* TiNi3 (Pmmn): MEAM (force field) Hill shear modulus 81.56 GPa, Young's modulus (Voigt–Reuss–Hill average) 206.2 GPa, energy difference ΔE with respect to the P63/mmc phase -14.08 meV per atom, ν_VRH 0.264, longitudinal wave velocity of the polycrystalline aggregate 5.758 km s⁻¹, S-wave velocity of the polycrystalline material 3.262 km s⁻¹
* Bi2LiK2Rb3 (R-3m): PBEsol Hill shear modulus 5.48 GPa, Young's modulus (Voigt–Reuss–Hill average) 14.23 GPa, elastic tensor component C11 25.13 GPa, elastic tensor component C12 8.99 GPa, elastic tensor component C13 2.41 GPa
* Co7Mo2Nb4 (R3m): MACE-MPA-0 (machine-learned potential) Hill shear modulus 81.46 GPa, Young's modulus (Voigt–Reuss–Hill average) 216.1 GPa, elastic tensor component C11 317.2 GPa, elastic tensor component C12 151.7 GPa, elastic tensor component C13 145.8 GPa, elastic tensor component C33 351.3 GPa
* Co5MoCr2 (Cmmm): SevenNet-0 (machine-learned potential) Hill shear modulus 50.74 GPa, Young's modulus (Voigt–Reuss–Hill average) 140.0 GPa, ν_VRH 0.379, longitudinal wave velocity of the polycrystalline aggregate 5.404 km s⁻¹, S-wave velocity of the polycrystalline material 2.383 km s⁻¹, Debye temperature from elastic constants 354.9 K
* FePdCo4 (Pmm2): MACE-MPA-0 (machine-learned potential) Hill shear modulus 76.97 GPa, Young's modulus (Voigt–Reuss–Hill average) 200.3 GPa, ν_VRH 0.301, longitudinal wave velocity of the polycrystalline aggregate 5.446 km s⁻¹, S-wave velocity of the polycrystalline material 2.904 km s⁻¹, Debye temperature from elastic constants 421.1 K
* Co8Fe (I4/mmm): PET-OMat-S (machine-learned potential) Hill shear modulus 86.71 GPa, Young's modulus (Voigt–Reuss–Hill average) 223.2 GPa, elastic tensor component C11 316.8 GPa, elastic tensor component C12 66.19 GPa, elastic tensor component C13 142.3 GPa, elastic tensor component C33 236.5 GPa
* AlAg5Mn (P4/mmm): SevenNet-l3i5 (machine-learned potential) (remark: doubtful: it relaxed to a cell whose proportions differ from the given one's by over 8%) Hill shear modulus 22.98 GPa, Young's modulus (Voigt–Reuss–Hill average) 63.44 GPa, highest Γ-point phonon frequency of the simulation cell 272.4 cm⁻¹, ν_VRH 0.380, longitudinal wave velocity of the polycrystalline aggregate 3.855 km s⁻¹, S-wave velocity of the polycrystalline material 1.694 km s⁻¹
* Sn2Mn (P4/mmm): PET-OMat-S (machine-learned potential) (remark: not the ground state) Hill shear modulus 14.86 GPa, Young's modulus (Voigt–Reuss–Hill average) 38.20 GPa, elastic tensor component C11 69.48 GPa, elastic tensor component C12 33.08 GPa, elastic tensor component C13 13.75 GPa, elastic tensor component C33 33.39 GPa